Computed values

Compound; Symmetry; Case; Theory; Remark; PL band width W(0 K) for hole capture by the -1 state [eV]
monoclinic HfO₂; No. 14; pair made of substitutional fluorine on the oxygen site and an oxygen vacancy defect (F_O–Vac_O), O sites with 4 Hf ligands, mean bond length 2.20 Å, and 3 Hf ligands, mean bond length 2.08 Å, net spin moment 1 μB when the charge is 0 and 0 μB when it is -1; HISS; "the host also self-traps holes; such values missed their lab check"; 0.47